Computed values

amorphous gallium-zinc oxide (5:1 Ga:Zn), 12 O atoms (those within 4 Å of the defect) at interstitial H (charge -1; as H on metal; nearest metals Ga at 1.5 Å, Ga at 2.7 Å, Ga at 2.8 Å, Ga at 3.2 Å and Zn at 3.4 Å)
functional: r²SCAN
remark: not checked against measurements; a learned potential made the glass; usually not the lowest form at this charge; without the cell's charged background, about 0.2 eV higher per unit of positive charge
mean O 1s ΔBE (initial state, same atoms, defective minus defect-free): 0.03 eV

amorphous indium-zinc oxide (5:1 In:Zn), 11 O atoms (those within 4 Å of the defect) at interstitial H (charge -1; as H on metal; nearest metals In at 1.9 Å, In at 2.0 Å, Zn at 2.7 Å, In at 2.9 Å and In at 3.5 Å)
functional: r²SCAN
remark: not checked against measurements; a learned potential made the glass; usually not the lowest form at this charge; includes a lasting rearrangement of the glass; without the cell's charged background, about 0.2 eV higher per unit of positive charge
mean O 1s ΔBE (initial state, same atoms, defective minus defect-free): -0.03 eV

amorphous indium-zinc oxide (1:5 In:Zn), 12 non-hydroxyl O atoms (those within 4 Å of the defect) at interstitial H (charge -1; as a hydroxyl; nearest metals Zn at 2.5 Å, Zn at 2.5 Å, Zn at 2.5 Å, Zn at 2.6 Å and Zn at 3.1 Å)
functional: r²SCAN
remark: not checked against measurements; a learned potential made the glass; it may ionize in a larger cell; metals trap two of the electrons, and in HSE06 such forms are almost never as stable as charge +1; without the cell's charged background, about 0.2 eV higher per unit of positive charge
mean O 1s ΔBE (initial state, same atoms, defective minus defect-free): 0.01 eV

amorphous indium-gallium oxide (1:2 In:Ga), 12 O atoms (those within 4 Å of the defect) at an O vacancy (charge 0; the missing O was bonded to 2 In and 1 Ga; nearest metals In at 1.8 Å, Ga at 1.8 Å, In at 2.5 Å, Ga at 3.6 Å and Ga at 3.6 Å)
functional: r²SCAN
remark: not checked against measurements; a learned potential made the glass
mean O 1s ΔBE (initial state, same atoms, defective minus defect-free): 0.08 eV